Within HSE06 at r2SCAN's lattice, the (Ga(Ge)–N(O)) defect complex in rutile GeO₂ (#136) (defect charge +4, C1 point symmetry) is found to have a ⟨d(N–O)⟩ over 2 O neighbors of the defect N of 1.249 Å.
The (Mg(Hf)–N(O)) defect complex in ordered Hf₀.₅Zr₀.₅O₂ (#7) (polar o-phase, alternating Hf/Zr (001) layers, q = +2, 3-coordinate O site, defect point group C1) was studied in RPBE at r2SCAN's lattice, where its ⟨d(N–O)⟩ over 2 O neighbors of the defect N equals 1.369 Å.
Within RPBE at r2SCAN's lattice, the (Al(Y)–N(O)) defect complex in cubic Y₂O₃ (#206) (defect charge +4, C1 point symmetry) is found to have a ⟨d(N–O)⟩ over 2 O neighbors of the defect N of 1.366 Å and a ⟨d(Al–O)⟩ over 3 O neighbors of the defect Al of 1.759 Å.
Within r2SCAN meta-GGA, Li on Ga's site next to N on O's site in β-Ga2O3 (C2/m) (charge +2, at a 3-fold site of O and a 4-fold site of Ga, C1 symmetry) is found to have an average distance between the defect N and its 2 neighbouring O atoms in a supercell of 80 lattice sites sampled at a single k-point of 1.348 Å, a shortest Li–O bond length at the defect (80-site supercell, single k-point) of 1.745 Å and a total spin magnetic moment of 1 Bohr magnetons.